DFT results

Compound; Symmetry; Method; Volume [Å³/atom]
Cs₂Pd₃Se₄; Fmmm, #69; HSEsol; 28.5
Sc2S3; Fddd; r²SCAN; 21.4
Ti₄O₃N₂; P4/nmm, #129; r²SCAN; 9.9
K₅Co₇O₁₂; P1, #1; r2SCAN+U; 14.6
LaVAl2; Cmcm; r²SCAN; 22.6
AcMnGa₃; Pm-3m, #221; SCAN; 21.1
Co₂PdPtGe₂; P2₁/m, #11; r²SCAN; 13.4
Y2Zr2O7; P-1; r²SCAN; 13.0
In2SiSe5; P-1; r2SCAN+rVV10; 28.0
Sc₄Se₅; C2/m, #12; r2SCAN+rVV10; 21.9
Mg₄Co₅Ru₃; P-6m2, #187; r²SCAN; 14.2
ZrMnSi; Pnma; GGA-PBEsol; 15.1